Computed values

We ran r2SCAN meta-GGA on Ho<sub>3</sub>Cu<sub>3</sub>Sb<sub>4</sub> (space group I-43d) and found that its vib. free energy (50 K) is 22 meV atom⁻¹, its vib. free energy (100 K) is 17 meV atom⁻¹, its vib. free energy (200 K) is -7 meV atom⁻¹, its vib. free energy (298 K) is -43 meV atom⁻¹, its vib. free energy (600 K) is -198 meV atom⁻¹ and its vib. free energy (1000 K) is -462 meV atom⁻¹.

We ran r²SCAN+U on Al<sub>2</sub>CrO<sub>5</sub> (space group C2/c) and found that its vib. free energy (50 K) is 87 meV atom⁻¹, its vib. free energy (100 K) is 87 meV atom⁻¹, its vib. free energy (200 K) is 83 meV atom⁻¹, its vib. free energy (298 K) is 74 meV atom⁻¹, its vib. free energy (600 K) is 14 meV atom⁻¹ and its vib. free energy (1000 K) is -119 meV atom⁻¹.

When Pt<sub>6</sub>CuGa (space group Fm-3m) is calculated with r2SCAN meta-GGA, the superconducting gap Δ is 0.43 meV, the relative spread of the superconducting gap is 58 %, the λ<sub>L</sub> is 53 nm, the superconducting coherence length is 97 nm, the Sommerfeld constant γ including the electron-phonon factor (1 + λ) is 36 mJ/(K² mol of formula units) and the N_↑(E<sub>F</sub>) + N_↓(E<sub>F</sub>) is 1.13 per eV per atom.

When CaTaO<sub>2</sub>N (space group Pmc2<sub>1</sub>) is calculated with r2SCAN meta-GGA (remark: signs depend on the cell's orientation), the piezoelectric stress constant (e<sub>15</sub>) is 0.86 C m⁻², the piezoelectric stress constant (e<sub>24</sub>) is 2.35 C m⁻², the piezoelectric stress constant (e<sub>31</sub>) is 0.51 C m⁻², the piezoelectric stress constant (e<sub>32</sub>) is 4.27 C m⁻² and the piezoelectric stress constant (e<sub>33</sub>) is 5.65 C m⁻².

When AgAlSiTe<sub>4</sub> (space group I-4) (300 K) is calculated with r²SCAN+rVV10, the frequency at which the normalised accumulated lattice thermal conductivity for 100 nm crystallites reaches 50% is 34 1/cm and the frequency at which the normalised accumulated lattice thermal conductivity for 100 nm crystallites reaches 90% is 84 1/cm.

We ran r²SCAN + SOC on hole transport in CaBe<sub>2</sub>P<sub>2</sub> (space group P-3m1) (remark: The undoped crystal's own electrons and holes change the coefficient by 10 μV/K or more up to 10¹⁸ per cm³ at 900 K, and the second set's often at heavier doping and lower temperature too. Those values hang on the gap, and on giving electrons and holes the same relaxation time. r2SCAN usually makes a gap too narrow. HSE06 gives these bands a gap of 1.36 eV) and found that its thermopower S with 1e+18 carriers/cm³ at 300 K is 432 uV/K, its thermopower S with 1e+19 carriers/cm³ at 300 K is 245 uV/K, its thermopower S with 1e+20 carriers/cm³ at 300 K is 93 uV/K and its thermopower S with 1e+21 carriers/cm³ at 300 K is 26 uV/K.

We ran r2SCAN meta-GGA on Sr<sub>2</sub>Pt<sub>2</sub>Cu (space group Immm) and found that its ħω_p,a is 4.1 eV, its Drude plasma frequency along b is 5.0 eV and its plasma energy along the c axis is 3.2 eV.

We ran r²SCAN+U on infinite-layer SrFeO<sub>2</sub> and found that its strontium phonon band centre is 142 1/cm, its iron phonon band centre is 220 1/cm and its oxygen phonon band centre is 352 1/cm.